Simulation summary

a rearranged form of fluorinated monoclinic HfO2(-111), with F, after adsorbing 0.8 HF per nm², 1.31 nm² cell by r²SCAN+rVV10 (remark: a rebuilt layer, which a real surface needn't reach; from a provisional projection) => mean H-F ICOHP (added H bonded to 1 F) -8.07 eV, mean H-F bond order ICOBI (added H bonded to 1 F) 0.55